Calculated properties

bare W(110), reaction Hf(NMe2)4 → Hf(NMe2)3* + NMe2* (Hf(NMe2)4 = tetrakis(dimethylamido)hafnium) at a full inhibitor layer of butylsilane (bound by SiH3(nBu) → SiC4H11* + ½ H2; 4.7 per nm²), 1.48 nm² cell, gas at 10 Pa by transition-state theory on rev-vdW-DF2//r2SCAN+rVV10 (remark: not checked against measurements; from a constrained structure, not a true saddle; the final products' energy is unknown; with estimated vibrations) -> log10 of the net turnover frequency in s⁻¹ at 150 °C, neglecting competing reactions -73.5, log10 of the net turnover frequency in s⁻¹ at 250 °C, neglecting competing reactions -60.8, log10 of the net turnover frequency in s⁻¹ at 350 °C, neglecting competing reactions -52.2
OCH3-functionalized α-cristobalite SiO2(101) (4.9 groups nm⁻²), HfCl4 adsorbed, in-plane cell area 1.63 nm², pressure of the gas 10 Pa by transition-state theory on optB88-vdW//r2SCAN+rVV10 (remark: not checked against measurements) -> log₁₀ of the equilibrium fractional surface coverage of the undissociated molecule at 250 °C, reactions excluded -4.0
a-HfO2 with an OH site density of 6.7 sites/nm², reaction O-H* + Y(MeCp)3 → O-Y(MeCp)2* + MeCpH (Y(MeCp)3 = tris(methylcyclopentadienyl)yttrium) at a full inhibitor layer of butanethiol (bound by BuSH + OH* → C4H9S* + H2O; 3.3 per nm²), in-plane cell area 1.19 nm², pressure of the gas 10 Pa by transition-state theory on HSE06-D3(BJ)//r2SCAN+rVV10 (remark: not checked against measurements; a spectator ligand has slipped on or left its metal; a surface atom is drawn up, over an unknown barrier; an unconfirmed saddle; crowded by its periodic images; one patch of a glass that a learned potential made; the separated products may be too high; with estimated vibrations) -> log10 of the net turnover frequency in s⁻¹ at 150 °C, neglecting competing reactions -18.1, log10 of the net turnover frequency in s⁻¹ at 250 °C, neglecting competing reactions -15.3, log10 of the net turnover frequency in s⁻¹ at 350 °C, neglecting competing reactions -13.3
pristine Ru(0001), reaction [C4H9S]* + AlH3(NMe3) → H* + [C4H9S]AlH2(NMe3) (AlH3(NMe3) = trihydrido(trimethylamine)aluminium) at a full inhibitor layer of butanethiol (bound by BuSH → C4H9S* + ½ H2; 5.7 per nm²), 1.57 nm² periodic slab model by optB88-vdW//r2SCAN+rVV10 (remark: not checked against measurements; from a constrained structure, not a true saddle; other bonds change too; the top may be a constrained point on the way into the layer) -> apparent activation energy relative to the separated reactants 1.98 eV
bare TiN(100) surface, bis(cyclopentadienyl)cobalt adsorbed, in-plane cell area 1.16 nm², pressure of the gas 10 Pa by transition-state theory on r2SCAN+rVV10 (remark: not checked against measurements) -> log₁₀ of the equilibrium fractional surface coverage of the undissociated molecule at 250 °C, reactions excluded -4.1
pristine Cu(111), HfCl4 adsorbed on a full inhibitor layer of 1,2-ethanedithiol (bound by ethanedithiol → C2H5S2* + ½ H2; 6.1 per nm²), 1.48 nm² periodic slab model by rev-vdW-DF2//r2SCAN+rVV10 (remark: not checked against measurements) -> molecular adsorption energy, E(surface + molecule) − E(surface) − E(molecule) -0.65 eV